DFT results

compound; symmetry; case; theory; result
trigonal Sn₂GeSi₉; P3m1; As-for-Ge substitution (AsGe), sublattice concentration 1/4; PBEsol; D(E) averaged from about 0.4 eV below to about 0.4 eV above EF 0.163 states/eV per atom
orthorhombic NbWMoCo₅; Amm2; neutral W vacancy (VW), supercell size: 32 atoms; LDA; "D(E) averaged from about 0.4 eV below to about 0.4 eV above EF 1.298 states/eV per atom; near-EF spin polarization -3.56 %; net spin magnetization integrated over the cell 4.195 μB; maximum spin magnetic moment on a single atom 0.687 μB"
C38-type MnAlGe; -; Zn-for-Ge substitution (ZnGe), sublattice concentration 1/8; vdW-DF-cx; "D(E) averaged from about 0.4 eV below to about 0.4 eV above EF 0.410 states/eV per atom; near-EF spin polarization -7.13 %; net spin magnetization integrated over the cell 16 μB; maximum spin magnetic moment on a single atom 2.068 μB"
tetragonal Eu₂Rh₂Al₈Si₃Ge; I4mm; -; r2SCAN; "D(E) averaged from about 0.4 eV below to about 0.4 eV above EF 0.473 states/eV per atom; near-EF spin polarization 55.02 %; maximum spin magnetic moment on a single atom 6.463 μB"